amorphous In-Ga-Zn oxide (In:Ga:Zn = 1:4:1), O atom (bonded to 1 In and 2 Ga at 1.83 to 2.13 Å), defect-free, quenched sample 6 by HSE06 on r²SCAN geometries (remark: such values missed their lab check; a learned potential made the glass) => quadrupole coupling C_Q of ¹⁷O 5.23 MHz
gallium zinc oxide (amorphous, 1 Ga per 1 Zn), O atom (bonded to 1 Ga and 3 Zn; 3.15 Å from the defect) at an O vacancy with one H 2.8 Å away (charge -1; as H on metal; the missing O was bonded to 2 Ga and 1 Zn; the metals nearest to the vacant site are Ga at 1.5 Å, Zn at 1.9 Å, Ga at 2.1 Å, Zn at 3.3 Å and Ga at 3.4 Å) by r2SCAN meta-GGA (remark: such values missed their lab check; a learned potential made the glass; metals trap two of the electrons) => quadrupole coupling C_Q of ¹⁷O -3.76 MHz, field-gradient asymmetry η 0.65
amorphous oxide with a metal composition of In:Ga:Zn = 2:3:1, O atom (bonded to 2 In and 1 Ga; 2.17 Å from the defect) at an O vacancy holding two H (charge +2; as one H on metal and a hydroxyl; the missing O was bonded to 2 In and 1 Ga; nearest metals Ga at 1.8 Å, In at 2.1 Å, In at 2.5 Å, Ga at 2.9 Å and Zn at 3.1 Å) by HSE06 on r²SCAN geometries (remark: such values missed their lab check; a learned potential made the glass) => quadrupole coupling C_Q of ¹⁷O 5.01 MHz
amorphous In-Zn oxide (In:Zn = 2:1), O atom (bonded to 2 In and 1 Zn at 2.04 to 2.18 Å), defect-free, quenched sample 4 by HSE06 on r²SCAN geometries (remark: such values missed their lab check; a learned potential made the glass) => quadrupole coupling C_Q of ¹⁷O 3.95 MHz
gallium zinc oxide (amorphous, 1 Ga per 2 Zn), O atom (of a hydroxyl; neighbours Ga at 1.90 Å (which has 4 O), Ga at 2.24 Å (5 O), Zn at 2.28 Å (4 O); H at 0.979 Å; 0.98 Å from the defect) at interstitial H (charge +1; as a hydroxyl; nearest metals Ga at 2.4 Å, Zn at 2.5 Å, Zn at 2.5 Å, Zn at 2.7 Å and Zn at 2.7 Å) by HSE06 on r²SCAN geometries (remark: such values missed their lab check; a learned potential made the glass; includes a lasting rearrangement of the glass; the sign means little, as η is near 1) => quadrupole coupling C_Q of ¹⁷O -5.75 MHz, field-gradient asymmetry η 0.95
melt-quenched amorphous InGaZnO₄ (quench rate 3 K/ps), O atom (bonded to 1 In and 3 Zn; 2.09 Å from the defect) at interstitial H (charge -1; as a hydroxyl; nearest metals Zn at 2.5 Å, In at 2.5 Å, Zn at 2.5 Å, In at 2.6 Å and Zn at 2.6 Å) by LAK on r²SCAN geometries (remark: such values missed their lab check; a learned potential made the glass; it may ionize in a larger cell; metals trap two of the electrons, and in HSE06 such forms are almost never as stable as charge +1; includes a lasting rearrangement of the glass) => quadrupole coupling C_Q of ¹⁷O 2.23 MHz
amorphous oxide with a metal composition of In:Ga:Zn = 5:1:3, O atom (bonded to 4 In; 2.43 Å from the defect) at an O vacancy (charge +2; the missing O was bonded to 2 In and 2 Zn; nearest metals Zn at 2.4 Å, In at 2.6 Å, Zn at 2.6 Å, In at 2.7 Å and In at 3.3 Å) by LAK on r²SCAN geometries (remark: such values missed their lab check; a learned potential made the glass; includes a lasting rearrangement of the glass) => quadrupole coupling C_Q of ¹⁷O -2.91 MHz
In₂O₃ in the amorphous phase, O atom (bonded to 3 In at 2.04 to 2.18 Å), defect-free, quenched sample 7 by r2SCAN meta-GGA (remark: such values missed their lab check; a learned potential made the glass) => quadrupole coupling C_Q of ¹⁷O 4.33 MHz, field-gradient asymmetry η 0.61
indium gallium oxide (amorphous, 3 In per 1 Ga), O atom (bonded to 3 In; 2.59 Å from the defect) at an O vacancy holding one H (charge +1; as H on metal; the missing O was bonded to 2 In and 2 Ga; nearest metals Ga at 1.9 Å, In at 2.3 Å, Ga at 2.4 Å, In at 2.5 Å and Ga at 3.4 Å) by LAK on r²SCAN geometries (remark: such values missed their lab check; a learned potential made the glass; the structure isn't a minimum in HSE06; includes a lasting rearrangement of the glass) => quadrupole coupling C_Q of ¹⁷O 4.43 MHz
indium zinc oxide (amorphous, 5 In per 1 Zn), O atom (bonded to 3 In and 1 Zn; to 4 In without the defect; 2.92 Å from the defect) at an O vacancy (charge +2; the missing O was bonded to 4 In; nearest metals In at 2.0 Å, In at 2.5 Å, In at 2.9 Å, In at 3.0 Å and Zn at 3.2 Å) by r2SCAN meta-GGA (remark: such values missed their lab check; a learned potential made the glass; includes a lasting rearrangement of the glass) => quadrupole coupling C_Q of ¹⁷O -3.40 MHz, field-gradient asymmetry η 0.19
indium gallium oxide (amorphous, 2 In per 1 Ga), O atom (bonded to 3 In and 1 Ga; 2.78 Å from the defect) at an O vacancy (charge +2; the missing O was bonded to 2 In and 1 Ga; nearest metals Ga at 2.0 Å, In at 2.3 Å, In at 2.6 Å, Ga at 2.9 Å and Ga at 3.7 Å) by LAK on r²SCAN geometries (remark: such values missed their lab check; a learned potential made the glass) => quadrupole coupling C_Q of ¹⁷O -3.77 MHz
gallium zinc oxide (amorphous, 1 Ga per 5 Zn), O atom (bonded to 1 Ga and 3 Zn at 1.94 to 2.05 Å), defect-free, quenched sample 3 by r2SCAN meta-GGA (remark: such values missed their lab check; a learned potential made the glass) => quadrupole coupling C_Q of ¹⁷O -2.55 MHz, field-gradient asymmetry η 0.58
gallium zinc oxide (amorphous, 5 Ga per 1 Zn), O atom (bonded to 3 Ga; 3.74 Å from the defect) at an O vacancy holding two H (charge 0; as two H on metals; the missing O was bonded to 3 Ga; nearest metals Ga at 1.7 Å, Ga at 1.9 Å, Ga at 2.3 Å, Ga at 3.3 Å and Ga at 3.4 Å) by LAK on r²SCAN geometries (remark: such values missed their lab check; a learned potential made the glass) => quadrupole coupling C_Q of ¹⁷O 3.20 MHz
indium gallium oxide (amorphous, 1 In per 5 Ga), O atom (bonded to 4 Ga at 1.92 to 2.23 Å), defect-free, quenched sample 5 by HSE06 on r²SCAN geometries (remark: such values missed their lab check; a learned potential made the glass) => quadrupole coupling C_Q of ¹⁷O -2.59 MHz
amorphous Ga-Zn oxide (Ga:Zn = 2:1), O atom (bonded to 3 Ga and 1 Zn; 2.60 Å from the defect) at an O vacancy (charge 0; the missing O was bonded to 2 Ga and 1 Zn; nearest metals Ga at 1.5 Å, Ga at 1.5 Å, Zn at 2.3 Å, Ga at 2.9 Å and Ga at 3.3 Å) by r2SCAN meta-GGA (remark: such values missed their lab check; a learned potential made the glass) => quadrupole coupling C_Q of ¹⁷O 4.31 MHz, field-gradient asymmetry η 0.59
amorphous oxide with a metal composition of In:Ga:Zn = 3:2:1, O atom (bonded to 3 In and 1 Zn; 1.79 Å from the defect) at interstitial H (charge +1; as a hydroxyl; nearest metals In at 2.3 Å, In at 2.5 Å, In at 2.6 Å, Zn at 2.7 Å and In at 2.8 Å) by LAK on r²SCAN geometries (remark: such values missed their lab check; a learned potential made the glass) => quadrupole coupling C_Q of ¹⁷O 2.61 MHz
amorphous In-Ga oxide (In:Ga = 1:2), O atom (bonded to 3 Ga; 2.68 Å from the defect) at an O vacancy (charge 0; the missing O was bonded to 1 In and 2 Ga; nearest metals In at 1.6 Å, Ga at 1.7 Å, Ga at 2.4 Å, Ga at 3.2 Å and Ga at 3.7 Å) by HSE06 on r²SCAN geometries (remark: such values missed their lab check; a learned potential made the glass) => quadrupole coupling C_Q of ¹⁷O 4.69 MHz
amorphous oxide with a metal composition of In:Ga:Zn = 5:1:6, O atom (bonded to 2 In and 1 Ga; 3.50 Å from the defect) at interstitial H (charge +1; as a hydroxyl; nearest metals Ga at 2.6 Å, In at 2.7 Å, In at 2.8 Å, In at 2.9 Å and Zn at 3.3 Å) by LAK on r²SCAN geometries (remark: such values missed their lab check; a learned potential made the glass) => quadrupole coupling C_Q of ¹⁷O 3.61 MHz
amorphous In-Ga-Zn oxide (In:Ga:Zn = 10:1:1), O atom (bonded to 2 In and 1 Ga; 3.87 Å from the defect) at an O vacancy (charge +2; the missing O was bonded to 4 In; nearest metals In at 2.2 Å, In at 2.4 Å, In at 2.7 Å, In at 2.8 Å and In at 3.5 Å) by r2SCAN meta-GGA (remark: such values missed their lab check; a learned potential made the glass) => quadrupole coupling C_Q of ¹⁷O -2.95 MHz, field-gradient asymmetry η 0.78
amorphous In-Ga-Zn oxide (In:Ga:Zn = 2:1:1), O atom (bonded to 2 In and 2 Ga; 3.92 Å from the defect) at an O vacancy with one H 3.4 Å away (charge -1; as H on metal; the missing O was bonded to 3 In and 1 Zn; the metals nearest to the vacant site are Ga at 1.6 Å, In at 1.7 Å, In at 2.4 Å, Zn at 3.0 Å and In at 3.6 Å) by HSE06 on r²SCAN geometries (remark: such values missed their lab check; a learned potential made the glass; metals trap two of the electrons, and in HSE06 such forms are almost never as stable as charge +1) => quadrupole coupling C_Q of ¹⁷O -2.62 MHz
indium zinc oxide (amorphous, 1 In per 2 Zn), O atom (bonded to 2 In and 2 Zn; to 3 In and 2 Zn without the defect; 3.51 Å from the defect) at an O vacancy (charge +2; the missing O was bonded to 2 In and 2 Zn; nearest metals In at 2.4 Å, In at 2.4 Å, Zn at 2.5 Å, Zn at 2.5 Å and Zn at 2.8 Å) by HSE06 on r²SCAN geometries (remark: such values missed their lab check; a learned potential made the glass; includes a lasting rearrangement of the glass) => quadrupole coupling C_Q of ¹⁷O 2.99 MHz
amorphous oxide with a metal composition of In:Ga:Zn = 3:1:1, O atom (bonded to 1 In, 1 Ga and 1 Zn; 3.89 Å from the defect) at interstitial H (charge -1; as H on metal; nearest metals Ga at 1.8 Å, In at 1.9 Å, Zn at 3.0 Å, In at 3.4 Å and In at 3.4 Å) by HSE06 on r²SCAN geometries (remark: such values missed their lab check; a learned potential made the glass; usually not the lowest form at this charge) => quadrupole coupling C_Q of ¹⁷O 5.43 MHz
amorphous oxide with a metal composition of In:Ga:Zn = 1:1:2, O atom (bonded to 1 In, 1 Ga and 2 Zn; 2.75 Å from the defect) at an O vacancy holding one H (charge -1; as H on metal; the missing O was bonded to 2 In and 2 Zn; nearest metals Zn at 1.9 Å, In at 2.1 Å, Zn at 2.7 Å, In at 3.0 Å and Ga at 3.2 Å) by r2SCAN meta-GGA (remark: such values missed their lab check; a learned potential made the glass; metals trap two of the electrons, and in HSE06 such forms are almost never as stable as charge +1) => quadrupole coupling C_Q of ¹⁷O -1.23 MHz, field-gradient asymmetry η 0.45